Compound & Space group & Method & Hyperbolic window width [eV] & Average imaginary part of the interband relative permittivity (800–2500 nm) \\
\hline
BaMg2Ag & Cmcm, #63 & DFT (r2SCAN) & 0.00 & 32 \\
La6AsP2S3 & C2/m, #12 & r2SCAN+rVV10 & 0.00 & 0.80 \\
YScCTe & P-3m1, #164 & DFT (r2SCAN) & 0.06 & 5.6 \\
CaNiAs2 & P4/nmm, #129 & DFT (r2SCAN) & 0.32 & 28 \\
Pt3In & P6_3/mmc, #194 & DFT (r2SCAN) & 0.00 & 48 \\
Y3Ni7Zn2 & R-3m & DFT (r2SCAN) & 0.00 & 57 \\
NiRh2Sn4 & C2/m, #12 & DFT (r2SCAN) & 0.00 & 38 \\
Fe9ZnGe2 & I4/mmm, #139 & DFT (r2SCAN) & 0.00 & 31 \\
BaLa2NbN4 & Cmcm, #63 & DFT (r2SCAN) & 0.00 & 6.6 \\
BaAuInSn2 & I4mm & DFT (r2SCAN) & 0.05 & 25 \\
MgRuGa5 & P4/mmm, #123 & DFT (r2SCAN) & 0.00 & 40 \\
YZr2Ga & Cmcm & DFT (r2SCAN) & 0.00 & 42 \\